{"compound": "Sc5S7", "space_group": "C2/m", "method": "r²SCAN", "Sc 3d partial density of states at the Fermi level per eV per Sc atom": 0.35, "S 3p partial density of states at the Fermi level per eV per S atom": 0.024}